DFT results

We ran DFT-PBE on CuAu-ordered GaAlAs$_2$ in #115 and found that its volume is 23.6 Å^3/atom.